| Formula | Symmetry | Case | Method | Remark | Result |
|---|---|---|---|---|---|
| Mg2CdHgSe4 | P1 | Sb substituting for Hg, 1 in 4 | HSE12 | - | theoretical gap between filled and empty levels 1.427 eV; net spin moment of the cell 1 μB; largest spin moment on one atom 0.514 μB |
| HfZrZn2 | P4/mmm | Nb substituting for Zr, 1 in 8 | HSE06 | - | theoretical gap between filled and empty levels 0.000 eV |
| Rb2ZnGe | Cmcm | neutral Zn-on-Ge antisite, 32-atom cell | PBEsol+D3(BJ) | doubtful: the moment doesn't fit the electron count, so bands are partly filled on this k-mesh | theoretical gap between filled and empty levels 0.000 eV |
| CuInSi2O6 | R3, rhombohedral | - | B3PW91 | - | theoretical gap between filled and empty levels 2.352 eV |
| Sc2CrSbO8 | Cmmm | neutral Sb-on-Sc antisite, 24-atom cell | HSE06 | - | theoretical gap between filled and empty levels 2.110 eV; net spin moment of the cell 4 μB; largest spin moment on one atom 1.860 μB |
| MgPbSnS3 | P3m1, trigonal | Ag_Sn (site 1 of 2), 1-in-8 replacement | LDA | - | theoretical gap between filled and empty levels 0.000 eV |
| RuAl2 | Fddd, orthorhombic | In_Al, 1-in-32 replacement | r2SCAN+SOC | - | theoretical gap between filled and empty levels 0.146 eV |
| cinnabar (HgS) | P3221 | C substituting for S, 1 in 12 | HSE06+D3(BJ) | - | theoretical gap between filled and empty levels 0.925 eV |
| Sn2Si5 | C2/m, monoclinic | neutral V_Sn (next to 3 Si and 1 Sn), calculated in a cell of 42 atoms | PBEsol | - | theoretical gap between filled and empty levels 0.000 eV |
| In6Se5S | P3m1 | Ga substituting for In (site 2 of 6), 1 in 18 | rVV10 | - | theoretical gap between filled and empty levels 0.000 eV |
| In8PAs6Sb | Cm, monoclinic | neutral In_As (site 3 of 6), calculated in a cell of 32 atoms | r²SCAN | - | theoretical gap between filled and empty levels 0.000 eV |
| HfZr3S6Se2 | P2/m, monoclinic | Lu_Zr (site 3 of 3), 1-in-6 replacement | rVV10 | - | theoretical gap between filled and empty levels 0.000 eV |
| In4AlP2As3 | P1, triclinic | neutral V_In (site 2 of 4), calculated in a cell of 30 atoms | HSE06 | - | theoretical gap between filled and empty levels 0.000 eV; largest spin moment on one atom 0.343 μB |
| NiC2O4 | P21/c | neutral O vacancy (2-fold site), 28-atom cell | PBEsol | not the ground state | theoretical gap between filled and empty levels 0.193 eV |
| pyrite-type stannic oxide | - | As_O, 1-in-16 replacement | HSE06 | - | theoretical gap between filled and empty levels 0.000 eV |
| MgVO2 | I41/amd, tetragonal | Ca_Mg, 1-in-8 replacement | BLYP | - | theoretical gap between filled and empty levels 0.168 eV |
| Ti4InN3 | P63/mmc, hexagonal | - | HSE06 | - | theoretical gap between filled and empty levels 0.000 eV |
| Sb6Se4Te5 | P-1 | - | HSE06+D3(BJ) | - | theoretical gap between filled and empty levels 0.151 eV |
| magnesium orthosilicate | Cmc21, orthorhombic | Ru_Si, 1-in-6 replacement | mBEEF | - | theoretical gap between filled and empty levels 1.466 eV |
| Ga2PSb | P1, triclinic | neutral Ga_i, calculated in a cell of 24 atoms | optPBE-vdW | - | theoretical gap between filled and empty levels 0.000 eV |
| Sc6ReO12 | R-3, rhombohedral | neutral V_O (3-fold site), calculated in a cell of 38 atoms | HSE12s | - | theoretical gap between filled and empty levels 2.114 eV; net spin moment of the cell 4 μB; largest spin moment on one atom 1.133 μB |
| Ag2ZnSnS2Te2 | Fmm2, orthorhombic | neutral V_Ag, calculated in a cell of 32 atoms | PBEsol | - | theoretical gap between filled and empty levels 0.000 eV |
| MgNiO2 | Pmmm, orthorhombic | Fe_Ni, 1-in-8 replacement | revPBE0 | - | theoretical gap between filled and empty levels 3.740 eV; net spin moment of the cell 2 μB; largest spin moment on one atom 3.549 μB |
| HfTi3C2Se2 | P3m1, trigonal | B_C (next to 3 Hf and 3 Ti), 1-in-8 replacement | HSE06 | - | theoretical gap between filled and empty levels 0.000 eV |
| monoclinic digallium triselenide | - | Ti_Ga (site 2 of 2), 1-in-12 replacement | HSE06 | - | theoretical gap between filled and empty levels 1.960 eV; net spin moment of the cell 1 μB; largest spin moment on one atom 0.852 μB |
| AgCo2GaF8 | Cmmm, orthorhombic | - | PBEsol | not the ground state | theoretical gap between filled and empty levels 0.058 eV |
| Cd7ZnS8 | Imm2, orthorhombic | neutral Li_i, calculated in a cell of 32 atoms | WC | - | theoretical gap between filled and empty levels 0.000 eV |
| In7P6Sb | P1, triclinic | - | LDA | - | theoretical gap between filled and empty levels 0.037 eV |
| laitakarite (Bi4Se3) | R-3m | Cd substituting for Bi (3-fold site), 1 in 16 | r2SCAN+D3(BJ) | - | theoretical gap between filled and empty levels 0.000 eV |
| Pb3SnSe4 | Cmmm, orthorhombic | Bi_Pb (site 2 of 2), x_Bi = 16.7% | HSE06 | - | theoretical gap between filled and empty levels 0.000 eV |
| InGa2B2P5 | R3m, rhombohedral | Ge_P (site 5 of 5), 1-in-15 replacement | HSE06 | - | theoretical gap between filled and empty levels 0.000 eV |
| LiNbIrAl | F-43m, cubic | neutral Li_Ir, calculated in a cell of 32 atoms | BEEF-vdW | - | theoretical gap between filled and empty levels 0.000 eV |